Calculated properties

When Zr2SnSSe5 (P3m1, No. 156) is calculated with rev-vdW-DF2 (remark: doubtful: the gap is so narrow that the bands may be inverted), the reciprocal of the direction-averaged inverse hole effective mass is 0.275 m_0.

When Fr2AsOF5 (I4mm, No. 107) (at 4.5 GPa) is calculated with DFT-PBEsol, the mean atomic volume is 18.1 Å^3/atom.

We ran PET-OMat-S (machine-learned potential) on Sc6ZnSe2 (scandium zinc selenide) (P-62m, No. 189) and found that its Voigt–Reuss–Hill shear modulus is 35.44 GPa, its VRH-averaged elastic modulus E is 91.48 GPa, its C11 is 114.6 GPa, its C12 is 60.61 GPa, its C13 is 54.71 GPa and its C33 is 92.18 GPa.

We ran DFT (r2SCAN) on Mo3Si4Ge2 (C2, No. 5) and found that its mean atomic volume is 13.9 Å^3/atom.

We ran MACE-MPA-0 (machine-learned potential) on Ti4NbGa3 (I4/mmm) (remark: without LO-TO splitting) and found that its maximum zone-center phonon frequency (no LO-TO splitting) is 235 cm-1.

We ran Stillinger-Weber (force field) on HgZn3S4 (mercury zinc sulfide) (P3m1, No. 156) (+2% biaxial strain in the (0001) plane, other dimensions held) and found that its strain energy is 10.05 meV per atom and its mean in-plane stress (negative in compression) is 3.766 GPa.

We ran GFN1-xTB (tight binding) on Ga6BAs7 (R3m, No. 160) and found that its mean atomic volume is 22.4 Å^3/atom.

When WCr4Mo2 intermetallic (R-3m, No. 166) is calculated with SG4, the mean atomic volume is 13.1 Å^3/atom.